formula  symmetry  system  method  result
Ta2RuAl3  P63/mmc  -  HSEsol  calculated bandgap energy 0.00 eV
ordered Ta4CoAl0.5Ga0.5  P422  -2% biaxial strain in the (001) plane  r2SCAN meta-GGA  electronic density of states near the Fermi level (within about 0.4 eV) 0.716 states/eV per atom; energy relative to the unstrained structure 18.44 meV/atom; half-trace of the in-plane stress tensor (compression negative) -9.233 GPa
ordered YIn0.5Al0.5N2  C2/m  -  mTASK  hole conductivity effective mass (directional harmonic mean) 0.699 m0
Ta2Cr3Cu  R-3m  -  DFT-LDA  electronic density of states near the Fermi level (within about 0.2 eV) 0.968 states/eV per atom